r2SCAN+D3(BJ) run on In3Se4 (space group R-3m), Ir substituting for In (6-fold site), 1 in 12 (remark: doubtful) finished: ΔE_sub = 1.4 eV
r2SCAN+rVV10 run on RhKRb2Cl6 (space group P-3m1), Te-on-Cl substitution, 1 in 18 finished: ΔE_sub = 2.8 eV
rev-vdW-DF2 run on TaYN2 (space group R-3m), La-on-Y substitution, 1 in 7 (remark: doubtful: it includes the strain energy of another functional's geometry) finished: ΔE_sub = 1.4 eV
HSE06 hybrid DFT run on β-diniobium carbide, As-on-Nb substitution, 1 in 18 finished: ΔE_sub = 3.7 eV
r2SCAN+D3(BJ)-ATM run on Y8CSe3S4 (space group R-3m), Lu-on-Y substitution (next to 3 S and 3 Se), 1 in 16 finished: ΔE_sub = 0.4 eV
rev-vdW-DF2 run on Sr5Ge3 (space group I4/mcm), As substituting for Ge (9-fold site), 1 in 12 (remark: doubtful: it includes the strain energy of another functional's geometry) finished: ΔE_sub = -1.2 eV
PET-OMat-S (machine-learned potential) run on Au4Ti (space group C2/m), As-on-Au substitution, 1 in 24 finished: ΔE_sub = 0.8 eV
GGA-PBEsol run on Ta3CrC4 (space group P4/mmm), Mo substituting for Cr, 1 in 4 finished: ΔE_sub = -0.4 eV
r2SCAN meta-GGA run on Sn6SiO8 (space group I-4m2), W-on-Sn substitution, 1 in 12 finished: ΔE_sub = 3.8 eV
PET-OMAD-S+D3(BJ) (machine-learned potential) run on AgPd3S4 (space group P42/m), B-on-S substitution, 1 in 16 finished: ΔE_sub = 2.6 eV
DFT-LDA run on Ni3Sn (space group P63/mmc), Fe substituting for Sn, 1 in 6 (remark: doubtful: it includes the strain energy of another functional's geometry) finished: ΔE_sub = 1.4 eV
WC run on Cu4TeSe5 (space group Pmmn), As-on-Se substitution (next to 4 Cu), 1 in 20 (remark: doubtful: it includes the strain energy of another functional's geometry) finished: ΔE_sub = 0.7 eV
PET-OMat-S (machine-learned potential) run on Co5RuTa2 (space group Cmmm), Pd-on-Ru substitution, 1 in 4 finished: ΔE_sub = -0.3 eV
GGA-PBEsol run on rhombohedral bismuth, Sr at a substitutional site, 1 in 32 (remark: doubtful) finished: ΔE_sub = -1.1 eV
SOGGA run on CaLa2Ni4Ga2 (space group C2/m), Co substituting for Ni (4-fold site), 1 in 12 (remark: doubtful: it includes the strain energy of another functional's geometry) finished: ΔE_sub = 0.6 eV
r2SCAN+rVV10 run on 1T-HfTe2 (space group P-3m1), Ni substituting for Hf, 1 in 9 finished: ΔE_sub = 3.4 eV
SevenNet-l3i5 (machine-learned potential) run on Pd5Hf3 (space group P4/mmm), Zn-on-Pd substitution (site 2 of 3), 1 in 20 finished: ΔE_sub = 0.7 eV
GGA-PBEsol run on In2CuLiSe4 (space group I-42m), Ge-on-In substitution, 1 in 8 finished: ΔE_sub = 1.2 eV
DFT-LDA run on SnGe (space group Cm), As-on-Ge substitution (next to 2 Ge and 2 Sn), 1 in 18 (remark: doubtful: it includes the strain energy of another functional's geometry) finished: ΔE_sub = 0.2 eV
HSE06 hybrid DFT run on Cd7S5Se2 (space group I-4m2), Br substituting for Se, 1 in 4 finished: ΔE_sub = 1.1 eV
GGA-PBEsol run on Fe2Ti2Ba2As4O (space group Fmmm), P-on-As substitution (next to 4 Ti), 1 in 12 finished: ΔE_sub = -0.2 eV
r2SCAN+D4 run on CdC4N2H4Cl2 (space group C2/m), Br-on-Cl substitution, 1 in 4 (remark: doubtful: it includes the strain energy of another functional's geometry) finished: ΔE_sub = 0.3 eV
MS1 run on Pd7ZnAs2Te2 (space group I4/mmm), Bi substituting for As, 1 in 4 (remark: doubtful: it includes the strain energy of another functional's geometry) finished: ΔE_sub = 0.8 eV
vdW-DF3-opt2 run on chalcopyrite silver indium sulfide, Cd-on-Ag substitution, 1 in 8 (remark: doubtful: it includes the strain energy of another functional's geometry) finished: ΔE_sub = -0.2 eV